First-principles data

Calculations on Sc₂MnSi (space group Amm2) with r2SCAN yield a plasma frequency of 3.23 eV, a rms Fermi velocity of 3.49 ×10⁵ m/s, a resistivity times mean free path of 18.7 ×10⁻¹⁶ Ω m², a lowest plasma frequency of 1.57 eV, a highest plasma frequency of 4.90 eV and a resistivity times mean free path along best axis of 9.40 ×10⁻¹⁶ Ω m².
With r2SCAN, we obtain for SrCu₆Si₂ (space group P4/mmm) a plasma frequency of 5.41 eV, a rms Fermi velocity of 7.63 ×10⁵ m/s, a resistivity times mean free path of 13.1 ×10⁻¹⁶ Ω m², a lowest plasma frequency of 4.73 eV, a highest plasma frequency of 5.72 eV and a resistivity times mean free path along best axis of 11.7 ×10⁻¹⁶ Ω m².
With r2SCAN, we obtain for Sc3PtC4 (space group Immm) a plasma frequency of 2.80 eV, a rms Fermi velocity of 4.55 ×10⁵ m/s, a resistivity times mean free path of 30.0 ×10⁻¹⁶ Ω m², a lowest plasma frequency of 1.47 eV, a highest plasma frequency of 3.68 eV and a resistivity times mean free path along best axis of 18.5 ×10⁻¹⁶ Ω m².
With r2SCAN, we obtain for ZrNi₂P₂ (space group I4/mmm) a plasma frequency of 3.87 eV, a rms Fermi velocity of 4.71 ×10⁵ m/s, a resistivity times mean free path of 17.2 ×10⁻¹⁶ Ω m², a lowest plasma frequency of 3.83 eV, a highest plasma frequency of 3.89 eV and a resistivity times mean free path along best axis of 17.0 ×10⁻¹⁶ Ω m².
Calculations on NiPdAs (space group Pnma) with r2SCAN yield a plasma frequency of 4.28 eV, a rms Fermi velocity of 4.15 ×10⁵ m/s, a resistivity times mean free path of 11.8 ×10⁻¹⁶ Ω m², a lowest plasma frequency of 4.08 eV, a highest plasma frequency of 4.63 eV and a resistivity times mean free path along best axis of 10.9 ×10⁻¹⁶ Ω m².
Calculations on Ba2Zn4GaSn3 (space group P-4m2) with r2SCAN yield a plasma frequency of 3.77 eV, a rms Fermi velocity of 6.92 ×10⁵ m/s, a resistivity times mean free path of 26.8 ×10⁻¹⁶ Ω m², a lowest plasma frequency of 2.00 eV, a highest plasma frequency of 4.40 eV and a resistivity times mean free path along best axis of 20.7 ×10⁻¹⁶ Ω m².
With r2SCAN, we obtain for LaNiBN (space group P4/nmm) a plasma frequency of 4.60 eV, a rms Fermi velocity of 4.82 ×10⁵ m/s, a resistivity times mean free path of 12.3 ×10⁻¹⁶ Ω m², a lowest plasma frequency of 3.70 eV, a highest plasma frequency of 4.99 eV and a resistivity times mean free path along best axis of 10.3 ×10⁻¹⁶ Ω m².
Calculations on Eu₂MgNpO₆ (space group C2/m) with r²SCAN+U yield a plasma frequency of 0.46 eV, a rms Fermi velocity of 0.28 ×10⁵ m/s, a resistivity times mean free path of 70.9 ×10⁻¹⁶ Ω m², a lowest plasma frequency of 0.38 eV, a highest plasma frequency of 0.55 eV and a resistivity times mean free path along best axis of 53.8 ×10⁻¹⁶ Ω m².
Calculations on RhIn3 (space group Cmcm) with r2SCAN yield a plasma frequency of 4.50 eV, a rms Fermi velocity of 7.08 ×10⁵ m/s, a resistivity times mean free path of 18.1 ×10⁻¹⁶ Ω m², a lowest plasma frequency of 3.92 eV, a highest plasma frequency of 5.00 eV and a resistivity times mean free path along best axis of 15.0 ×10⁻¹⁶ Ω m².
Calculations on CoSnSb (space group F-43m) with r2SCAN yield a plasma frequency of 4.24 eV, a rms Fermi velocity of 5.10 ×10⁵ m/s and a resistivity times mean free path of 16.2 ×10⁻¹⁶ Ω m².
With r2SCAN, we obtain for Sr₂Pd₄Sn₃Si (space group P-4m2) a plasma frequency of 4.92 eV, a rms Fermi velocity of 6.83 ×10⁵ m/s, a resistivity times mean free path of 14.2 ×10⁻¹⁶ Ω m², a lowest plasma frequency of 3.22 eV, a highest plasma frequency of 5.58 eV and a resistivity times mean free path along best axis of 10.9 ×10⁻¹⁶ Ω m².
Calculations on GdSn3 (space group Pm-3m) with r2SCAN yield a plasma frequency of 6.64 eV, a rms Fermi velocity of 9.11 ×10⁵ m/s and a resistivity times mean free path of 11.1 ×10⁻¹⁶ Ω m².
Calculations on ZrNi₅Zn₇ (space group Imm2) with r2SCAN yield a plasma frequency of 3.48 eV, a rms Fermi velocity of 3.32 ×10⁵ m/s, a resistivity times mean free path of 14.7 ×10⁻¹⁶ Ω m², a lowest plasma frequency of 2.69 eV, a highest plasma frequency of 4.33 eV and a resistivity times mean free path along best axis of 10.5 ×10⁻¹⁶ Ω m².
With r²SCAN+rVV10, we obtain for Sr8Pd2P (space group C2/m) a plasma frequency of 1.94 eV, a rms Fermi velocity of 2.83 ×10⁵ m/s, a resistivity times mean free path of 40.1 ×10⁻¹⁶ Ω m², a lowest plasma frequency of 1.76 eV, a highest plasma frequency of 2.13 eV and a resistivity times mean free path along best axis of 32.6 ×10⁻¹⁶ Ω m².
With r²SCAN+rVV10, we obtain for USe₂Br (space group Cmcm) a plasma frequency of 1.83 eV, a rms Fermi velocity of 3.13 ×10⁵ m/s, a resistivity times mean free path of 49.8 ×10⁻¹⁶ Ω m², a lowest plasma frequency of 0.10 eV, a highest plasma frequency of 2.56 eV and a resistivity times mean free path along best axis of 25.8 ×10⁻¹⁶ Ω m².
With r2SCAN, we obtain for Y2Ga5Al (space group I4/mmm) a plasma frequency of 6.52 eV, a rms Fermi velocity of 8.59 ×10⁵ m/s, a resistivity times mean free path of 10.7 ×10⁻¹⁶ Ω m², a lowest plasma frequency of 6.49 eV, a highest plasma frequency of 6.57 eV and a resistivity times mean free path along best axis of 10.7 ×10⁻¹⁶ Ω m².